Simulation summary

crystal, symmetry, system, theory, remark, decrease in the lattice contribution to the thermal conductivity at 300 K [%], extra thermal resistivity at T = 300 K [m K/kW]
3C-silicon carbide, F4̄3m, "F-for-C substitution, charge state +1, off-center F, free-carrier scattering neglected, defect concentration 1×10²⁰ cm⁻³", r2SCAN + T-matrix and Boltzmann transport, this method missed its lab check on dopants that give free carriers; the defect's scattering is probably a little low; may not be converged in the phonon mesh; its structure depends on the supercell's size, 58, 2.8